Computed values

## amorphous SiO2 film surface with an areal OH density of 4.1/nm², reaction O-H* + RuO4 → O-RuO3(OH)* at a full inhibitor layer of 1,2,4-triazole (bound by triazole + OH* → C2H2N3* + H2O; 3.4 per nm²), 1.45 nm² cell
r2SCAN+rVV10 results
remark: an unconfirmed saddle; one patch of a glass that a learned potential made; the slab has a lower form
transition-state Bader charge of the reacting H atom: 0.64 e
transition-state Bader charge of the reacting Ru atom: 2.37 e